DFT results

Rb4BaSb2 (space group R-3m) | r2SCAN+rVV10 | magnetic moment 0.0 μ_B/atom
LaLuCo4 (space group F-43m) | r2SCAN (remark: the magnetic order is undecided) | magnetic moment 0.7 μ_B/atom
Rb3Au4 (space group R-3m) | r2SCAN+rVV10 | magnetic moment 0.0 μ_B/atom
CsHTe (space group P4/nmm) | r2SCAN+rVV10 | magnetic moment 0.0 μ_B/atom
BaGeP2S6 (space group Pc) | r2SCAN+rVV10 | magnetic moment 0.0 μ_B/atom
LuYCo4 (space group F-43m) | r2SCAN | magnetic moment 0.7 μ_B/atom
WNSCl (space group C2) | r2SCAN+rVV10 | magnetic moment 0.0 μ_B/atom
BaNb6S8 (space group P-3) | r2SCAN+rVV10 | magnetic moment 0.0 μ_B/atom
KZnHF2 (space group P4/mmm) | HSE06+D3 | magnetic moment 0.0 μ_B/atom
NiAs-type MnSe | HSE06 | magnetic moment 0.0 μ_B/atom
ZnGa2ZrN4 (space group R3m) | r2SCAN+rVV10 | magnetic moment 0.0 μ_B/atom
RbCdScTe3 (space group Cmcm) | PBEsol | magnetic moment 0.0 μ_B/atom